## AlCo in Pm-3m, V_Co–O complex, O next to 1 Co and 4 Al
DFT (r2SCAN) results
remark: run without spin, though r2SCAN would give the crystal moments
nearest O–Co separation: 1.90 Å
nearest O–Al separation: 1.95 Å
d(O–V_Co) with the vacancy at the nearest ideal Co site: 1.15 Å